Calculated properties

DFT-HSE06 run on alpha-quartz SiO2 (P3221), (0001) surface, ending in O over Si, from the bulk band edges finished: electron affinity = 3.6 eV [expt.: SiO2 (phase not stated): electron affinity = 0.9 eV]
r2SCAN+rVV10 run on Cu2CdGeTe4 (#121), small hole polaron (remark: no self-trapped carrier was found) finished: trapping energy = 0.00 eV